First-principles data

r2SCAN + spin-orbit coupling gives holes in SrPdF4 (space group I4/mcm) (remark: The undoped crystal's own electrons and holes change the coefficient by 10 μV/K or more up to 10¹⁸ per cm³ at 900 K, and the second set's often at heavier doping and lower temperature too. Those values hang on the gap, and on giving electrons and holes the same relaxation time. r2SCAN usually makes a gap too narrow. HSE06 gives these bands a gap of 3.58 eV; The holes are so heavy that they may hop rather than move in bands, which the calculation assumes) a largest ratio of power factor to scattering time at room temperature of 6.3 ×10¹⁰ W/(m K² s), a largest ratio of power factor to scattering time at 600 K of 4.0 ×10¹⁰ W/(m K² s) and a largest ratio of power factor to scattering time at 900 K of 2.8 ×10¹⁰ W/(m K² s). r2SCAN + spin-orbit coupling predicts that n-type conduction in Na3BiO4 (space group P2/c, no. 13) has a largest ratio of power factor to scattering time at room temperature of 2.6 ×10¹⁰ W/(m K² s), a largest ratio of power factor to scattering time at 600 K of 7.0 ×10¹⁰ W/(m K² s) and a largest ratio of power factor to scattering time at 900 K of 12 ×10¹⁰ W/(m K² s). HSE06 predicts that holes in the valence band of TmMgGa (space group P-62m, no. 189) has a largest ratio of power factor to scattering time at room temperature of 1.8 ×10¹⁰ W/(m K² s), a largest ratio of power factor to scattering time at 600 K of 4.1 ×10¹⁰ W/(m K² s) and a largest ratio of power factor to scattering time at 900 K of 5.1 ×10¹⁰ W/(m K² s). HSE06 + spin-orbit coupling gives n-type conduction in CuScHfSe4 (space group Imma, no. 74) a peak τ-scaled power factor σS²/τ at room temperature under the constraint abs(S) ≥ 100 μV K⁻¹ of 2.0 ×10¹⁰ W/(m K² s), a peak τ-scaled power factor σS²/τ at 600 K under the constraint abs(S) ≥ 100 μV K⁻¹ of 5.6 ×10¹⁰ W/(m K² s) and a peak τ-scaled power factor σS²/τ at 900 K under the constraint abs(S) ≥ 100 μV K⁻¹ of 26 ×10¹⁰ W/(m K² s). HSE06 + spin-orbit coupling predicts that n-type conduction in Nb2O5 (niobium pentoxide) (space group C2, no. 5) has a largest ratio of power factor to scattering time at room temperature of 9.9 ×10¹⁰ W/(m K² s), a largest ratio of power factor to scattering time at 600 K of 30 ×10¹⁰ W/(m K² s) and a largest ratio of power factor to scattering time at 900 K of 49 ×10¹⁰ W/(m K² s). r2SCAN + spin-orbit coupling gives n-type conduction in ThCuPO (space group P4/nmm, no. 129) (remark: The undoped crystal's own electrons and holes change the coefficient by 10 μV/K or more up to 10²⁰ per cm³ at 300 K, up to 10²⁰ at 600 K and up to 10²⁰ at 900 K, and the second set's often at heavier doping and lower temperature too. Those values, of which some even have their sign reversed, hang on the overlap, and on giving electrons and holes the same relaxation time. r2SCAN can close a real gap) a largest ratio of power factor to scattering time at room temperature of 2.7 ×10¹⁰ W/(m K² s), a largest ratio of power factor to scattering time at 600 K of 7.0 ×10¹⁰ W/(m K² s) and a largest ratio of power factor to scattering time at 900 K of 13 ×10¹⁰ W/(m K² s). r2SCAN + spin-orbit coupling predicts that n-type conduction in Rb2ZnI4 (rubidium tetraiodozincate) (space group P2_1/m, no. 11) has a largest ratio of power factor to scattering time at room temperature of 4.9 ×10¹⁰ W/(m K² s), a largest ratio of power factor to scattering time at 600 K of 12 ×10¹⁰ W/(m K² s) and a largest ratio of power factor to scattering time at 900 K of 17 ×10¹⁰ W/(m K² s). r2SCAN + spin-orbit coupling predicts that holes in the valence band of YNbN2 (space group P6_3/mmc, no. 194) (remark: The undoped crystal's own electrons and holes change the coefficient by 10 μV/K or more up to 10¹⁸ per cm³ at 300 K, up to 10¹⁹ at 600 K and up to 10²⁰ at 900 K, and the second set's often at heavier doping and lower temperature too. Those values, of which some even have their sign reversed, hang on the gap, and on giving electrons and holes the same relaxation time. r2SCAN usually makes a gap too narrow. HSE06 gives these bands a gap of 0.35 eV) has a largest ratio of power factor to scattering time at room temperature of 2.5 ×10¹⁰ W/(m K² s), a largest ratio of power factor to scattering time at 600 K of 6.1 ×10¹⁰ W/(m K² s) and a largest ratio of power factor to scattering time at 900 K of 10 ×10¹⁰ W/(m K² s). r2SCAN + spin-orbit coupling gives holes in CaMg2(SO4)3 (space group P63/m) (remark: The holes are so heavy that they may hop rather than move in bands, which the calculation assumes) a largest ratio of power factor to scattering time at room temperature of 5.2 ×10¹⁰ W/(m K² s), a largest ratio of power factor to scattering time at 600 K of 5.5 ×10¹⁰ W/(m K² s) and a largest ratio of power factor to scattering time at 900 K of 5.4 ×10¹⁰ W/(m K² s). r2SCAN + spin-orbit coupling predicts that holes in the valence band of Nb3Sb2Te5 (space group I-43m, no. 217) (remark: The undoped crystal's own electrons and holes change the coefficient by 10 μV/K or more up to 10¹⁹ per cm³ at 900 K, and the second set's often at heavier doping and lower temperature too. Those values hang on the gap, and on giving electrons and holes the same relaxation time. r2SCAN usually makes a gap too narrow. HSE06 gives these bands a gap of 1.17 eV) has a largest ratio of power factor to scattering time at room temperature of 13 ×10¹⁰ W/(m K² s), a largest ratio of power factor to scattering time at 600 K of 30 ×10¹⁰ W/(m K² s) and a largest ratio of power factor to scattering time at 900 K of 36 ×10¹⁰ W/(m K² s). r2SCAN + spin-orbit coupling gives electrons in BaAg2SnSe2S2 (space group C2) (remark: The undoped crystal's own electrons and holes change the coefficient by 10 μV/K or more up to 10¹⁸ per cm³ at 900 K, and the second set's often at heavier doping and lower temperature too. Those values hang on the gap, and on giving electrons and holes the same relaxation time. r2SCAN usually makes a gap too narrow. HSE06 gives these bands a gap of 1.10 eV) a peak τ-scaled power factor σS²/τ at room temperature under the constraint abs(S) ≥ 100 μV K⁻¹ of 2.3 ×10¹⁰ W/(m K² s), a peak τ-scaled power factor σS²/τ at 600 K under the constraint abs(S) ≥ 100 μV K⁻¹ of 6.2 ×10¹⁰ W/(m K² s) and a peak τ-scaled power factor σS²/τ at 900 K under the constraint abs(S) ≥ 100 μV K⁻¹ of 12 ×10¹⁰ W/(m K² s). r2SCAN + spin-orbit coupling gives n-type conduction in Sr5Sb3F (space group I4/mcm, no. 140) (remark: The undoped crystal's own electrons and holes change the coefficient by 10 μV/K or more up to 10¹⁸ per cm³ at 900 K, and the second set's often at heavier doping and lower temperature too. Those values hang on the gap, and on giving electrons and holes the same relaxation time. r2SCAN usually makes a gap too narrow. HSE06 gives these bands a gap of 0.99 eV) a largest ratio of power factor to scattering time at room temperature of 9.3 ×10¹⁰ W/(m K² s), a largest ratio of power factor to scattering time at 600 K of 26 ×10¹⁰ W/(m K² s) and a largest ratio of power factor to scattering time at 900 K of 38 ×10¹⁰ W/(m K² s).